Computed values

crystal, system, method, remark, C_Q(¹⁷O) [MHz]
"InGaZnO4 (amorphous, low density, 4.75 g/cm³)", "O atom (bonded to 2 Ga and 1 Zn; 2.73 Å from the defect) at an O vacancy (charge +2; the missing O was bonded to 1 In, 1 Ga and 1 Zn; nearest metals Zn at 1.7 Å, In at 2.3 Å, Ga at 2.3 Å, Ga at 3.3 Å and Zn at 3.5 Å)", HSE06 on r2SCAN geometries, "such values missed their lab check; a learned potential made the glass; the sign means little, as η is near 1", -5.36